Calculated properties

When the ($\mathrm{Y_{Zr}}$–$\mathrm{H_{i}}$) defect complex in monoclinic zirconium oxide (P2$_{1}$/c) (charge +1, spin 1/2, about C1 symmetry, nucleus: Zr with 7 O at 2.08 to 2.19 Å, 2.08 Å from the atom with the most spin) is calculated with r²SCAN on HSE06 geometries (remark: a lower, rearranged state exists; the isotropic part lacks core polarization; in a test radical the isotropic part was over 25% off the all-electron value), the Zr-91 spin-dipolar hyperfine constant A$_{dip}$ (A∥ = A$_{iso}$ + 2A_dip) is -0.72 MHz. When the ($\mathrm{F_{O}}$–$\mathrm{La_{Hf}}$) defect complex in HZO (Pc) (polar orthorhombic phase, Hf and Zr in alternate (001) planes, charge -1, spin 1/2, on the O site with 1 Hf and 2 Zr at a mean 2.11 Å, about C1 symmetry, nucleus: Zr with 6 O at 2.10 to 2.40 Å and 1 F at 2.16 Å, with the most spin) is calculated with HSE06 hybrid DFT (remark: hardly checked against measurements for such a metal; the orbital term is left out, and may be large; the isotropic part lacks core polarization), the Zr-91 spin-dipolar hyperfine constant A$_{dip}$ (A∥ = A$_{iso}$ + 2A_dip) is -13.5 MHz. We ran r²SCAN on HSE06 geometries on the ($\mathrm{Zr_{Al}}$–$\mathrm{Zr_{Al}}$) defect complex in wurtzite aluminum nitride (charge -1, spin 1/2, about Cs symmetry, nucleus: Zr with 5 N at 2.10 to 2.79 Å, part of the defect, 2.79 Å from the atom with the most spin) (remark: hardly checked against measurements for such a metal; the orbital term is left out, and may be large; the isotropic part lacks core polarization; in a test radical the isotropic part was over 25% off the all-electron value) and found that its Zr-91 spin-dipolar hyperfine constant A$_{dip}$ (A∥ = A$_{iso}$ + 2A_dip) is -13.5 MHz. We ran r²SCAN on HSE06 geometries on the ($\mathrm{Zr_{Y}}$–$\mathrm{O_{i}}$) defect complex in C-type yttrium(III) oxide (charge 0, spin 1/2, on the Y site with 6 O at a mean 2.28 Å, about C1 symmetry, nucleus: Zr with 7 O at 2.12 to 2.25 Å, part of the defect, 2.12 Å from the atom with the most spin) (remark: this charge is never the stable one; the isotropic part lacks core polarization; in a test radical the isotropic part was over 25% off the all-electron value) and found that its Zr-91 spin-dipolar hyperfine constant A$_{dip}$ (A∥ = A$_{iso}$ + 2A_dip) is 0.69 MHz. When a vacancy of O in ZrSiO4 (I41/amd) (charge +1, spin 1/2, about Cs symmetry, nucleus: Zr with 8 O at 2.11 to 2.29 Å, 3.66 Å from the atom with the most spin) is calculated with r²SCAN on HSE06 geometries (remark: this charge is never the stable one; the isotropic part lacks core polarization; in a test radical the isotropic part was over 25% off the all-electron value), the Zr-91 spin-dipolar hyperfine constant A$_{dip}$ (A∥ = A$_{iso}$ + 2A_dip) is -2.21 MHz. We ran r²SCAN on HSE06 geometries on the ($\mathrm{Nb_{Hf}}$–$\mathrm{Zr_{Hf}}$) defect complex in monoclinic hafnium dioxide (charge -1, spin 1, about C1 symmetry, nucleus: Zr with 7 O at 1.99 to 2.28 Å, part of the defect, 3.92 Å from the atom with the most spin) (remark: hardly checked against measurements for such a metal; the isotropic part lacks core polarization; in a test radical the isotropic part was over 25% off the all-electron value) and found that its Zr-91 spin-dipolar hyperfine constant A$_{dip}$ (A∥ = A$_{iso}$ + 2A_dip) is 0.50 MHz. When the ($\mathrm{Zr_{Si}}$–$\mathrm{K_{i}}$) defect complex in α-quartz silicon dioxide (P3$_{2}$21) (charge 0, spin 1/2, about C1 symmetry, nucleus: Zr with 4 O at 1.98 to 2.03 Å, part of the defect and with the most spin) is calculated with HSE06 hybrid DFT (remark: hardly checked against measurements for such a metal; this charge is never the stable one; the orbital term is left out, and may be large; the isotropic part lacks core polarization), the Zr-91 spin-dipolar hyperfine constant A$_{dip}$ (A∥ = A$_{iso}$ + 2A_dip) is -6.70 MHz. When the ($\mathrm{Hf_{Al}}$–$\mathrm{Zr_{Al}}$) defect complex in α-aluminium oxide (R-3c) (charge -1, spin 1/2, about C1 symmetry, nucleus: Zr with 6 O at 2.08 to 2.23 Å, part of the defect and with the most spin) is calculated with HSE06 hybrid DFT (remark: hardly checked against measurements for such a metal; the orbital term is left out, and may be large; the isotropic part lacks core polarization), the Zr-91 spin-dipolar hyperfine constant A$_{dip}$ (A∥ = A$_{iso}$ + 2A_dip) is 12.4 MHz.